Q: What does PBEsol give for a nanosheet of WS₂ (under an in-plane biaxial strain of -1%)?
A: The strain energy per atom is 3.673 meV/atom and the mean in-plane 2D stress (positive = tensile) is -1.942 N/m.

Task: estimate the SevenNet-l3i5 (machine-learned potential) result for tetragonal Nb₂Mo₅ (space group I4/mmm, No. 139) (uniaxial [110] strain of +0.8%).
Answer: strain energy per atom 0.277 meV/atom and uniaxial stress σ (positive in tension) 0.678 GPa

Q: What does r²SCAN give for AgIn2F7 (space group R-3m) (-1.5% uniaxial strain along [0001])?
A: The strain energy per atom is 1.270 meV/atom and the uniaxial stress σ (positive in tension) is -1.678 GPa.

Q: What does Stillinger-Weber (force field) give for trigonal ZnS (space group P3m1, No. 156) (-0.8% (112̄0) biaxial strain)?
A: The strain energy per atom is 0.797 meV/atom and the average in-plane stress (tensile positive) is -0.850 GPa.

Task: estimate the MACE-MPA-0 (machine-learned potential) result for bcc Fe (+1% (110) biaxial strain).
Answer: strain energy per atom 2.854 meV/atom and average in-plane stress (tensile positive) 3.775 GPa

Task: estimate the SevenNet-0 (machine-learned potential) result for orthorhombic Sc₃Pt₂Ga (space group Immm, No. 71) ((010) plane strained biaxially by +1%, remaining dimensions unchanged).
Answer: strain energy per atom 2.644 meV/atom and average in-plane stress (tensile positive) 2.156 GPa

Task: estimate the rVV10 result for monoclinic C₇H₅P (space group Pc, No. 7) (+1% axial strain along [010] at fixed cross-section).
Answer: strain energy per atom 0.053 meV/atom and uniaxial stress σ (positive in tension) 0.096 GPa

Task: estimate the SevenNet-l3i5 (machine-learned potential) result for orthorhombic ordered Mg₁.₅Zn₀.₅Au (space group Cmmm, No. 65) (uniaxial [010] strain of -3%).
Answer: strain energy per atom 1.905 meV/atom and uniaxial stress σ (positive in tension) -1.177 GPa